| compound | symmetry | functional | result |
|---|---|---|---|
| K₃Y₂BiS₆ | C2/m | r2SCAN+rVV10 | K 3p orbital occupancy per atom 6.0; centre of gravity of the occupied K 3p states with respect to the top of the valence band -12.86 eV; Y 4d orbital occupancy per atom 1.7; Bi 6s orbital occupancy per atom 2.0; centre of gravity of the occupied Bi 6s states with respect to the top of the valence band -9.30 eV; Bi 6p orbital occupancy per atom 2.1 |
| BaCr₂Nb₂O₁₁ | C2 | r2SCAN+U | stiffness matrix element C11 77.3 GPa; stiffness matrix element C12 11.5 GPa; stiffness matrix element C13 26.6 GPa; stiffness matrix element C22 85.5 GPa; stiffness matrix element C23 31.5 GPa; stiffness matrix element C33 96.8 GPa |